DFT results

Within PBEsol0, N incorporated on the S sublattice (next to 1 S) in Mg$_3$FeS$_8$ [R-3] (12.5% N doping) (remark: doubtful: the run may have ended in a false, metastable or unconverged electronic or spin state) is found to have a calculated width of the largest electronic gap close to E$_F$ of 1.708 eV, a calculated highest occupied to lowest unoccupied eigenvalue gap of 0.000 eV, a net spin magnetic moment per cell of 0.407 μ_B and a largest atomic spin magnetic moment of 0.253 μ_B.
Within HSE06@PBE, ordered BiSbS$_{0.5}$Te$_{2.5}$ [Cm] is found to have a calculated width of the largest electronic gap close to E$_F$ of 0.540 eV and a calculated highest occupied to lowest unoccupied eigenvalue gap of 0.540 eV.
Within PBE, Si incorporated on the Al sublattice (site 1 of 2) in ordered In$_{0.5}$Al$_{0.5}$N [P3m1] (12.5% Si doping) is found to have a calculated width of the largest electronic gap close to E$_F$ of 0.495 eV and a calculated highest occupied to lowest unoccupied eigenvalue gap of 0.000 eV. Experiment gives In0.5Al0.5N (alloy, wurtzite, P63mc) an optical gap of 2.56 eV (film, sputtered on sapphire, degenerate n-type 10^20-10^21 cm-3, Burstein-Moss shifted).
W$_2$AlLiO$_8$ [P2] was studied in mBJ, where its calculated width of the largest electronic gap close to E$_F$ equals 3.911 eV and its calculated highest occupied to lowest unoccupied eigenvalue gap equals 3.911 eV.
Within PBE, SiO$_2$ [Fddd] is found to have a calculated width of the largest electronic gap close to E$_F$ of 6.267 eV and a calculated highest occupied to lowest unoccupied eigenvalue gap of 6.267 eV. Experiment gives SiO2 (quartz, P3121) a band gap of 9.0 eV (approximate).
Within HSEsol, Se incorporated on the S sublattice (site 4 of 5) in 15R-ZnS [R3m] (1/20 substitution) is found to have a calculated width of the largest electronic gap close to E$_F$ of 3.163 eV and a calculated highest occupied to lowest unoccupied eigenvalue gap of 3.163 eV. In the lab, undoped ZnS (β (cubic)) shows a band gap of 3.6 eV (direct).
Within mBJ, Al$_5$InN$_6$ [Cm] is found to have a calculated width of the largest electronic gap close to E$_F$ of 3.568 eV and a calculated highest occupied to lowest unoccupied eigenvalue gap of 3.568 eV.
Within HSE06@PBE, a neutral S antisite on the Pb site (next to 3 S and 3 Se) in SnPb$_2$S$_2$Se [P3m1] (24-atom host supercell) is found to have a calculated width of the largest electronic gap close to E$_F$ of 0.595 eV and a calculated highest occupied to lowest unoccupied eigenvalue gap of 0.595 eV.